Simulation summary

AuCuSn2 in R3; LDA; D(E) averaged from about 0.4 eV below to about 0.4 eV above EF: 0.358 states/eV per atom
cubic InN, neutral native indium interstitial (In_i), In-rich case, periodic cell with 32 atoms; PBE+D3(BJ) (remark: doubtful: it includes the strain energy of another functional's geometry); formation energy: 6.89 eV
polar orthorhombic HfO2 (100) in Pca21, film 5.3 angstroms in thickness; r²SCAN; ionization potential: 7.61 eV
Fe2RhCo (110) in P4/mmm, film 4.1 angstroms in thickness; GGA-PBEsol; E_vac − EF: 4.87 eV